Simulation summary

ωB97M-V//ωB97X-D3(BJ) predicts that gaseous AsEt2 (name: diethylarsenic) has an As 4p character of the orbital vacated on vertical ionization of 91 %, a H 1s character of the orbital vacated on vertical ionization of 7 % and an RMS radius of the vertically ionized orbital of 1.6 Å. ωB97M-V//ωB97X-D3(BJ) predicts that gaseous As(SiH3) (name: (silyl)arsenic) has an As 4p character of the orbital vacated on vertical ionization of 92 %, a H 1s character of the orbital vacated on vertical ionization of 6 % and an RMS radius of the vertically ionized orbital of 1.6 Å. ωB97M-V//ωB97X-D3(BJ) predicts that gaseous AsFCl (name: chlorofluoroarsenic) has an As 4p character of the orbital vacated on vertical ionization of 77 %, a Cl 3p character of the orbital vacated on vertical ionization of 13 %, a F 2p character of the orbital vacated on vertical ionization of 7 % and an RMS radius of the vertically ionized orbital of 1.6 Å. ωB97M-V//ωB97X-D3(BJ) gives gaseous AsH3 (name: arsine) an As 4p character of the orbital vacated on vertical ionization of 71 %, an As 4s character of the orbital vacated on vertical ionization of 15 %, a H 1s character of the orbital vacated on vertical ionization of 13 % and an RMS radius of the vertically ionized orbital of 1.5 Å. ωB97M-V//ωB97X-D3(BJ) gives gaseous As2 (name: diarsenic) an As 4p character of the orbital vacated on vertical ionization of 97 % and an RMS radius of the vertically ionized orbital of 1.6 Å.